Simulation summary

r2SCAN predicts that TaRh (Cmmm) has a formation energy of -0.46 eV/atom.

r2SCAN gives MgScPdNi (F-43m) a volume of 15.9 Å³/atom.